{"compound": "BiCaK", "space_group": "Pnma, #62", "method": "r²SCAN", "volume per atom [Å³/atom]": 37.9}
{"compound": "Ge2OF2", "space_group": "C2/m, #12", "method": "r2SCAN+rVV10", "volume per atom [Å³/atom]": 15.8}
{"compound": "LaScS3", "space_group": "Cmcm", "method": "r²SCAN", "volume per atom [Å³/atom]": 22.3}
{"compound": "PbMgCa", "space_group": "P4/nmm, #129", "method": "GGA-PBE", "volume per atom [Å³/atom]": 28.9}
{"compound": "CaPtSi", "space_group": "F-43m", "method": "r²SCAN", "volume per atom [Å³/atom]": 21.1}
{"compound": "AlCs2BS4", "space_group": "Pmmn, #59", "method": "r2SCAN+rVV10", "volume per atom [Å³/atom]": 27.8}
{"compound": "Ba2Li2SiH2", "space_group": "P-3m1, #164", "method": "HSE06+D3", "volume per atom [Å³/atom]": 20.2}
{"compound": "Au4SrCs", "space_group": "P6/mmm, #191", "method": "r²SCAN", "volume per atom [Å³/atom]": 29.4}